With r2SCAN, we obtain for double perovskite LiO6ReSr2 (#87) a density ρ of 6.33 g cm⁻³ and a cohesive energy per atom of 5.55 eV per atom.